RbAgFeF6 (space group P-421m) by r2SCAN+U => magnetic moment 0.00 Bohr magnetons per atom